DFT results

Within r²SCAN-D4//ωB97X-D3(BJ), the gas-phase dissociative ionization e⁻ + HNMe2 → CH2NHMe⁺ + H + 2 e⁻ (parent molecule: dimethylamine) is found to have a thermochemical threshold energy at 0 K of 9.68 eV.

A C atom (in CH3; bonded to 3 H, and to Ir of the surface) of the adsorbed product of the step SiMe3* → SiMe2* + Me* (earlier: SiMe3(NMe2) dissociates at its bond to NMe2) on pristine iridium (111) substrate (θ = 0.98 nm⁻²) was studied in r²SCAN ΔSCF on r²SCAN+rVV10 geometries (remark: not checked against measurements; the product may have lower forms), where its core-level C 1s binding-energy shift (relative to C bonded to 3 H and Si in gaseous SiMe3(NMe2), after adding the adsorbate-free surface's work function) equals -1.31 eV, its initial-state part of the C 1s shift (relative to C bonded to 3 H and Si in gaseous SiMe3(NMe2), after adding the adsorbate-free surface's work function) equals 1.71 eV and its final-state (screening) part of the C 1s shift (relative to C bonded to 3 H and Si in gaseous SiMe3(NMe2), after adding the adsorbate-free surface's work function) equals -3.02 eV.

Within rev-vdW-DF2, subsurface N interstitial in Cu(111) (areal nitrogen concentration 2.0 nm⁻², lowest-energy configuration with the atom 2.15–4.3 Å below the surface) is found to have a largest displacement of a host atom of 0.17 Å and a strain energy of the host lattice of 0.46 eV.

Within r2SCAN meta-GGA, diffusion of the interstitial C along the Σ3 (111)[1-10] symmetric tilt grain boundary in CsCl-type RuAl (remark: not checked against measurements) is found to have a segregation energy from the same defect in bulk RuAl (negative if bound) of 0.38 eV.

an isolated neutral Fe–As atom pair (lowest-energy state found, classical scattering from the repulsive branch, As incident on Fe at rest, as a function of laboratory energy) was studied in scalar-relativistic r²SCAN (remark: not checked against measurements), where its nuclear stopping cross section (at 234 eV) equals 417 eV Å², its nuclear stopping cross section (at 702 eV) equals 786 eV Å², its nuclear stopping cross section (at 2342 eV) equals 1380 eV Å² and its nuclear stopping cross section (at 7025 eV) equals 2090 eV Å².

The removal of one surface atom as SiF(g) on H-terminated Si(111) (one H per top Si atom) with 2.6 H per nm² replaced by F (A = 1.15 nm² per surface cell) was studied in RPBE//r²SCAN+rVV10 (remark: not checked against measurements; an upper bound), where its removal energy (at the easiest site found, with any ligands taken from the surface) equals 5.21 eV.

Substitutional Ge on the Ni sublattice at an anti-phase boundary on (110) in nickel monoaluminide [Pm-3m] (R = 1/2[1-11], after in-plane sliding away from the ideal structure) was studied in r2SCAN meta-GGA (remark: not checked against measurements), where its segregation energy (on the site nearest the fault plane, negative if bound) equals -0.715 eV.

Within PBE0-D3(BJ)//ωB97X-D3(BJ), the reactant complex of the gas-phase ligand exchange Nb((CH3)3CN)(N(CH3)2)3 + AlCl3 → Nb((CH3)3CN)(N(CH3)2)2Cl + Al(N(CH3)2)Cl2 (in the singlet electronic state) (remark: not checked against measurements) is found to have an enthalpy at 298 K relative to the separated reactants of -199.3 kJ/mol.

Within r2SCAN meta-GGA, an O atom (bonded to 2 Ga and 1 Zn; 2.99 Å from the defect) at an O vacancy (charge +2; the missing O was bonded to 1 In, 1 Ga and 2 Zn; nearest metals Zn at 2.2 Å, In at 2.5 Å, Ga at 2.7 Å, Zn at 3.0 Å and In at 3.5 Å) in a-InGaZnO4 model prepared by cooling at 3 K/ps (remark: not checked against measurements; a learned potential made the glass; includes a lasting rearrangement of the glass; without the cell's charged background, about 0.2 eV higher per unit of positive charge; with the core hole its sign may differ) is found to have an initial-state O 1s binding-energy shift (relative to its element's mean in the defect-free film) of 0.63 eV and an initial-state O 1s binding-energy shift (relative to the same atom without the defect) of 0.46 eV.

A C atom (in C3H9Si; bonded to 3 H and Si; one of 3 alike) of the adsorbed product of the step O-H* + SiMe3(NMe2) → O-SiMe3* + HNMe2 on hydroxylated (0001) surface of wurtzite ZnO with 5.6 bridging OH groups per nm² (θ = 0.92 nm⁻²) was studied in HSE06 ΔSCF on r²SCAN+rVV10 geometries (remark: its lab check passed, but had no case like this; the slab has an unscreened polarization field; the slab's own field lowers the top's lines by roughly 0.2 eV against the substrate's; the product may have lower forms), where its core-level C 1s binding energy (from the vacuum level of the adsorbate-free surface, calibrated to one measured line) equals 287.93 eV.

Within r²SCAN+rVV10, tetragonal (P42/nmc) Hf0.5Zr0.5O2 co-doped with La on 6.25% and Al on 6.25% of the cation sites, with compensating vacancies on 3.12% of the O sites (relaxed lattice parameters and positions (zero stress), one Hf14Zr14La2Al2O62 SQS, no configurational averaging) (remark: the tetragonal cell is distorted, and is tetragonal only on average) is found to have an effective coordination number of La of 7.7, a mean bond length of La of 2.455 Å, an effective coordination number of Hf of 6.5, a mean bond length of Hf of 2.124 Å, an effective coordination number of Zr of 6.5 and a mean bond length of Zr of 2.143 Å.

Within r²SCAN ΔSCF on r²SCAN+rVV10 geometries, a Ge atom (bonded to 2 N) of gaseous bis(bis(trimethylsilyl)amido)germanium (Ge(hmds)2) (isolated gas-phase molecule) (remark: a 3p hole stands in for the 3d one) is found to have a core-level Ge 3d5/2 binding energy (from the vacuum level, calibrated to one measured line) of 35.60 eV, a core-level Ge 3d5/2 binding-energy shift (relative to Ge bonded to 4 H in gaseous GeH4) of -1.25 eV, an initial-state part of the Ge 3d5/2 shift (relative to Ge bonded to 4 H in gaseous GeH4) of -0.18 eV and a final-state (screening) part of the Ge 3d5/2 shift (relative to Ge bonded to 4 H in gaseous GeH4) of -1.07 eV.

Within CCSD(T)//ωB97X-D3(BJ), dissociative electron attachment to gas-phase MoClBr yielding MoCl⁻ + Br (remark: not checked against measurements; a ground state's spin is unsure) is found to have a thermochemical threshold energy at 0 K of 2.09 eV.

As in place of one Mo atom 4.6 Å below the Si-terminated hexagonal MoSi2(10-11) surface was studied in RPBE on rescaled rev-vdW-DF2 geometries (remark: the same calculation in rev-vdW-DF2 missed its lab check on pure metals), where its substitution energy (As taken from gaseous AsH3 minus 3/2 H2, Mo returned to solid Mo) equals 4.36 eV.

the insertion channel of the gas-phase SiH2 + SiH3CH3 reaction leading to CH3SiH2SiH3 was studied in r²SCAN-D4//ωB97X-D3(BJ), where its reaction enthalpy at 298 K equals -249.2 kJ/mol.

A vacancy on the N sublattice (V_N) in beta-silicon nitride (net charge -2, electron spin 1/2, host N site with 3 bonds to Si averaging 1.74 Å, symmetry close to Cs) was studied in DD-PBE0 on HSE06 geometries, where its net spin on all the N atoms equals 0.29 electrons and its net spin on all the Si atoms equals 0.71 electrons.

Within B2GP-PLYP-D3(BJ)//ωB97X-D3(BJ), the gas-phase dissociative ionization e⁻ + SiMe(SiH3) → Si(SiH3) + CH3⁺ + 2 e⁻ (remark: not checked against measurements) is found to have a thermochemical threshold energy at 0 K of 12.74 eV.

Within B3LYP-D4/C-PCM, the second intermediate in the aqueous cleavage of the Si-O bond of Si(OH)F2-OSiH3 (a cluster model of SiO2) by F⁻ (6 further explicit waters, etchant at 1 mol/L, associative path; at this point: adduct) is found to have a Si-O distance (bond to the leaving group) of 1.749 Å.

Within RPBE//rev-vdW-DF2, the reaction Mo(PhEt)2* → Mo(cyclo[C(CHCH3)CHCHCHCHCH])(PhEt)* + H* on Mo(110) precovered with 0.6 PhEt per nm² (1.75 nm² cell, PhEt: ethylbenzene) is found to have an energy of the transition state less that on the clean surface, both relative to the gas of 0.25 eV.

The etch step (*O)2SiF2 + CH3F(g) → (*O)SiF3 + *OCH3 (CH3F breaking the Si-O back bond; once the site has reacted with 1 HF) on α-cristobalite SiO2(101) with 4.9 single silanols per nm² (1.63 nm² cell) was studied in r²SCAN+rVV10, where its zero-point correction to the activation barrier (from the adsorbed state) equals -0.06 eV, its zero-point correction to the transition-state energy (relative to the separated reactants) equals -0.02 eV, its zero-point correction to the adsorption energy before reaction equals 0.04 eV and its zero-point correction to the reaction energy (from the separated reactants to the product) equals 0.08 eV.

Within r²SCAN+rVV10//rev-vdW-DF2, the elementary step CH3CH* + * → CH2CH* + H* on Rh(111) (remark: not checked against measurements; the slab's lower magnetic state isn't used) is found to have a reaction energy (each species adsorbed separately) of -0.17 eV.

Within ωB97X-D3(BJ), the gas-phase reaction Ru(EtCp)(dmpd) + Si(OH)4 → Ru(OSi(OH)3)(EtCp) + Hdmpd (second reactant: a molecular model of a silanol, in a model with no Si-H; surface modeled: silica; Hdmpd: 2,4-dimethyl-1,3-pentadiene, dmpd: 2,4-dimethylpentadienyl) (remark: the new group bends back onto the metal, which a surface may not allow) is found to have a Ru-O distance (new bond in the first product) of 2.04 Å, a Ru-O Mayer bond order (new bond in the first product) of 0.49 and a Hirshfeld charge on the Ru in the first product of 0.37 e.

Within PBEsol ΔSCF on r²SCAN+rVV10 geometries, an S atom (in CHOS; bonded to C, and to 3 Ru of the surface) of reacted COS (turned into CHOS (with H from the slab, on Ru)) on 1 ML H(fcc)/Ru(0001) (θ = 0.99 nm⁻²) (remark: not checked against measurements; other products may be lower) is found to have a core-level S 2p3/2 binding-energy shift (relative to S bonded to C in gaseous COS, after adding the adsorbate-free surface's work function) of -3.32 eV.

The Bi–vacancy pair (Bi_Ge–V_Ge) in germanium (net magnetization 1 μB (q = 0), 2 μB (q = -1)) was studied in HSE06 hybrid DFT (remark: the spin is unsure; depends on the cell's size; from an extrapolated curve; such barriers missed their lab check, and real ones can be far lower), where its classical capture barrier from the configuration-coordinate curves (electron capture at charge 0) equals 2.08 eV.